DFT results

Crystal  System  Theory  Remark  Result
hydroxylated α-cristobalite SiO₂(101) (single silanols, 4.9 OH/nm²)  N atom (in C6H18HfMgN3O; bonded to 2 C and Hf; one of 2 alike) of the adsorbed product of the step Mg-O-H* + Hf(NMe2)4 → Mg-O-Hf(NMe2)3* + HNMe2 (earlier: MgCp2 binds at O-H and loses Cp as CpH, then H2O replaces the grafted group's Cp with OH, releasing CpH), coverage 0.61 per nm²  HSE06 ΔSCF on r2SCAN+rVV10 geometries  not checked against measurements; the product may have lower forms  N 1s binding energy shift relative to N bonded to 2 C and one Hf in gas-phase TDMAH 0.57 eV
β-trisilicon tetranitride  tin on the silicon site (SnSi), charge 0, atom: N with 2 Si at 1.70 Å and 1 Sn at 1.97 Å, 2.0 Å from the defect  HSE06 ΔSCF on r2SCAN geometries  such values missed their lab check  N 1s BE shift referenced to the same crystallographic site in the pristine host -0.31 eV; N 1s BE shift referenced to the mean over N sites in the pristine host -0.21 eV